MoC (molybdenum carbide) (P6̄m2, hexagonal), Ni diffusing by the vacancy mechanism, on the Mo sublattice, in a pair with one Mo vacancy by r²SCAN (remark: not checked against measurements) -> solute-vacancy binding energy (positive if they attract) 0.47 eV
an intermediate of the gas-phase protolysis SiCl(CH3)3 + PH3 → CH3Si(CH3)2PH2 + HCl, singlet, whose only reacting bonds are the old H-P and the new Si-P by PBE0-D3(BJ)//ωB97X-D3(BJ) (remark: not checked against measurements) -> enthalpy at 298 K relative to the separated reactants 106.0 kJ/mol
GaAlAs₂ in the P-4m2 structure with 12.5% C occupancy of the Al sublattice (1.4×10²¹ cm⁻³), ordered alloy, periodically repeated neutral dopants, lattice constants fixed at the undoped r2SCAN values, no SOC by TASK on r2SCAN geometries (remark: not checked against measurements) -> shift of the valence band edge on doping (aligned at the host's cores) 0.035 eV, spectral weight kept by the valence band edge 95 %, share of the valence band edge on C 1.2 %, spin splitting of the valence band edge (minority minus majority) 0.033 eV, shift of the conduction band edge on doping (aligned at the host's cores) -0.112 eV, spectral weight kept by the conduction band edge 88 %
unmodified gold (111), ordered monolayer of the alkyne C12H5F17 (R-C≡CH → RCC* + ½ H2, R = 1H,1H,2H,2H-perfluorodecyl), coverage 2.29 molecules nm⁻², 1 per surface cell by optB88-vdW on rev-vdW-DF2 geometries (remark: not checked against measurements; noisy by about 0.05 eV; without the herringbone reconstruction) -> work function of the uncoated surface 5.50 eV
amorphous mixed oxide of indium, gallium and zinc in the atomic proportions 1:1:2, Ga atom (bonded to 4 O; to 5 O without the defect; 2.48 Å from the defect) at an O vacancy (charge 0; the missing O was bonded to 1 In, 1 Ga and 2 Zn; nearest metals Zn at 1.8 Å, In at 1.9 Å, Zn at 1.9 Å, Ga at 2.5 Å and Zn at 3.4 Å) by HSE06 on r2SCAN geometries (remark: such values missed their lab check; a learned potential made the glass) -> quadrupole coupling C_Q of ⁷¹Ga -19.3 MHz
orthorhombic Hf₀.₅Zr₀.₅O₂ slab between the (111) surfaces of two TiN electrodes, with a further 5.6 O atoms per square nanometre, Ti atom (bonded to 3 N at 2.01 to 2.09 Å, 2 O at 2.11 to 2.36 Å and 1 F at 2.56 Å; bonded to the added F; in the electrode's outer plane that the polarization points towards) at interstitial F (2.4 Å into the orthorhombic Hf0.5Zr0.5O2 from the electrode's outer plane that the polarization points towards) in a stack by r²SCAN (remark: one small model of the interface; the oxide has a head-to-head domain wall) -> Bader charge of Ti (ground state) 1.74 e
copper (110) (clean starting surface, added sulfur coverage 5.6 nm⁻²), recoil ejection of S from the surface, outward normal impulse on an outermost sulfur atom bound to the surface via 5 copper neighbors, 0.72 nm² simulation cell at 0 K by r²SCAN -> mean length of its S-Cu bonds to the surface (before the kick) 2.38 Å, Bader charge of the kicked S (before the kick) -0.69 e, mean Bader charge of the Cu bonded to it (before the kick) 0.25 e
gaseous MgHEt, name: ethylhydridomagnesium by G0W0@ωB97X-D3(BJ)//ωB97X-D3(BJ) (remark: not checked against measurements) -> binding energy of occupied level 2 (counted from the highest, with levels of like energy grouped) 10.7 eV, binding energy of occupied level 3 (counted from the highest, with levels of like energy grouped) 12.1 eV, binding energy of occupied level 4 (counted from the highest, with levels of like energy grouped) 12.5 eV, binding energy of occupied level 5 (counted from the highest, with levels of like energy grouped) 14.2 eV, binding energy of occupied level 6 (counted from the highest, with levels of like energy grouped) 14.8 eV, binding energy of occupied level 7 (counted from the highest, with levels of like energy grouped) 19.5 eV
homogeneous gas reaction in which Pt(CH₃)₂ oxidatively adds SiHCl₃ to afford PtH(SiCl₃)(CH₃)₂ by CCSD(T)//ωB97X-D3(BJ) (remark: the same calculation in ωB97M-V missed its lab check on activation energies; its basis overbinds saddles with such heavy atoms, so the barrier is probably too low) -> transition-state enthalpy at 298 K (relative to the separated reactants, singlet path, step 2 of 2) -105.1 kJ/mol
β-Si3N4 (P63/m), Os on Si's site, charge +1, spin 1/2, about Cs symmetry, nucleus: Si with 4 N at 1.73 Å, 5.36 Å from the atom with the most spin, mean of 2 alike by DD-PBE0 on HSE06 geometries -> net spin on the atom (in its Voronoi cell) 0.001 electrons
amorphous mixed oxide of indium, gallium and zinc in the atomic proportions 3:1:1, Ga atom (bonded to 4 O; 3.91 Å from the defect) at an O vacancy holding two H (charge 0; as two H on metals; the missing O was bonded to 3 In and 1 Zn; nearest metals In at 2.1 Å, In at 2.1 Å, Zn at 2.3 Å, In at 2.5 Å and Zn at 2.9 Å) by LAK on r2SCAN geometries (remark: such values missed their lab check; a learned potential made the glass) -> quadrupole coupling C_Q of ⁷¹Ga -8.2 MHz
monoclinic ZrO2 (P21/c), Cl on O's site next to Mg on Zr's site, charge 0, spin 1/2, on the O site with 3 Zr at a mean 2.09 Å, about C1 symmetry, nucleus: Zr with 7 O at 2.05 to 2.33 Å, 2.15 Å from the atom with the most spin by r2SCAN on HSE06 geometries (remark: this charge is never the stable one; the isotropic part lacks core polarization; in a test radical the isotropic part was over 25% off the all-electron value) -> axial ⁹¹Zr hyperfine coupling b (A∥ = a + 2b) 0.44 MHz
oxygen vacancy with an added fluorine atom near the interface of Al₂SiO₅ deposited on GaN(0001), 0.8 Å into amorphous Al₂SiO₅ from interface 1 (Ga face, (0001), of GaN) by HSE (remark: one site in one model) -> net spin moment (charge state +1) 0.00 μB, length of the F atom's shortest bond, to Al (charge state +1) 1.875 Å, intrinsic atomic orbital (IAO) charge of the F atom (charge state +1) -0.47 e
rhombohedral Bi₂Se₃ (R3̄m, rhombohedral), O incorporated on the Se sublattice (OSe), Wyckoff position 6c, coordinated by 3 Bi at an average distance of 2.85 Å, most favourable growth conditions, Δμ_O = -1.69 eV and Δμ_Se = 0 eV relative to the elemental phases by r2SCAN+rVV10 with HSE06 band edges (remark: a lower state may be missing; not checked against measurements) -> formation energy with Fermi level at valence band top (charge 0) 1.06 eV, formation energy with Fermi level in mid gap 1.06 eV
Mo(110) (clean surface), C atom (bonded to 3 C and O) of intact adsorbed tBuOH, θ = 0.89 nm⁻² by PBEsol ΔSCF on r2SCAN+rVV10 geometries (remark: its lab check passed, but had no case like this) -> core-level C 1s binding energy (from the Fermi level, calibrated to one measured line) 287.06 eV
breaking of the In-N bond in a cluster model of InN, In(OH)F(H₂O)-NHIn(OH)₂(H₂O), on reaction with HF in the aqueous phase, plus 3 explicit H2O, etchant conc. 1 M, route beginning with attachment of the incoming group to the metal by ωB97M-V/SMD//B3LYP-D4 (remark: this method missed its lab check; includes the metal's uptake of water; the metal may hold too few waters; forms with a further bridge, which can be much lower, were left out) -> Gibbs energy of the reactant complex relative to the separated reactants (25 °C) -63.9 kJ/mol, Gibbs energy of the first transition state relative to the separated reactants (In-F forms, 25 °C) -42.9 kJ/mol, Gibbs energy of the intermediate relative to the separated reactants (with the bond whole and a new group other than water on the metal, 25 °C) -74.9 kJ/mol, Gibbs energy of the product complex relative to the separated reactants (25 °C) -79.5 kJ/mol
2H-AlN, Ge-N pair (Ge_Al–Nᵢ), charge -1, spin 1/2, about Cs symmetry, nucleus: Al with 4 N at 1.87 to 1.89 Å, 4.94 Å from the atom with the most spin, mean of 2 alike by r2SCAN on HSE06 geometries (remark: this charge is never the stable one; the isotropic part lacks core polarization) -> isotropic ²⁷Al hyperfine coupling a 15.9 MHz, axial ²⁷Al hyperfine coupling b (A∥ = a + 2b) 0.82 MHz
gaseous WOCl4(thf), name: tetrachlorooxo(tetrahydrofuran)tungsten by ωB97M-V//ωB97X-D3(BJ) (remark: an electronic state is unsure) -> change in the cation's energy on relaxing from the neutral's geometry -1.04 eV
Mn substituting for Al at the Σ9 (221)[1-10] symmetric tilt grain boundary in CsCl-type NiAl, substituting on the most open Al site, one solute atom per 0.74 nm² by r²SCAN (remark: not checked against measurements) -> segregation energy from a substitutional site in bulk NiAl (negative if bound) 0.06 eV
Ti₂AlC (titanium aluminum carbide) (P6₃/mmc, hexagonal), interstitial He diffusion, rate-limiting transition state for 3D diffusion, He with 2 Ti and 2 C neighbors by r²SCAN -> vibrational energy ħω of He in the fixed host (lower of two modes across the path) 120 meV, vibrational energy ħω of He in the fixed host (higher of two modes across the path) 140 meV
amorphous InGaZnO₄ with a low mass density of 5.24 g cm⁻³, O atom (neighbours Ga at 1.84 Å (which has 4 O), Zn at 1.87 Å (3 O), Zn at 1.90 Å (3 O); 3.25 Å from the defect) at an O vacancy with one H 2.5 Å away (charge -1; as H on metal; the missing O was bonded to 1 In and 2 Zn; the metals nearest to the vacant site are Zn at 1.2 Å, In at 1.9 Å, Zn at 2.8 Å, Ga at 3.1 Å and Ga at 3.4 Å) by r²SCAN (remark: not checked against measurements; a learned potential made the glass; metals trap two of the electrons, and in HSE06 such forms are almost never as stable as charge +1; without the cell's charged background, about 0.2 eV higher per unit of positive charge; with the core hole its sign may differ) -> initial-state O 1s binding-energy shift (relative to its element's mean in the defect-free film) 0.63 eV, initial-state O 1s binding-energy shift (relative to the same atom without the defect) 0.58 eV
the reaction Al(CH3CH(CH2)CH3)3I* → Al(CH3CH(CH2)CH3)3* + I* on Al/Cu-terminated η2-CuAl(001) (axes b < c < a) by harmonic transition-state theory on r2SCAN+rVV10//rev-vdW-DF2 (remark: the same calculation in rev-vdW-DF2 missed its lab check on barriers) -> log10 of the forward rate constant in s⁻¹ (200 °C) 9.3, log10 of the forward rate constant in s⁻¹ (300 °C) 10.0, log10 of the forward rate constant in s⁻¹ (400 °C) 10.4
molybdite (MoO₃), interstitial P atom (Pᵢ) by HSE (remark: a lower state may be missing; an unsure finite-size correction; the host's gap is unsure; this method missed its lab check) -> transition level above valence band (+5/+3) 1.83 eV, transition level below conduction band (+5/+3) 1.69 eV
N-incorporated SiO₂ on 4H-SiC(112̄0), added C atom (bonded to 4 C at 1.65 to 1.71 Å; 3.7 Å into the 4H-SiC from the interface) at C on Si's site (charge 0; 3.7 Å into the 4H-SiC from the interface) in a stack by HSE (remark: one small model of the interface) -> intrinsic-atomic-orbital (IAO) charge of C (ground state) 0.09 e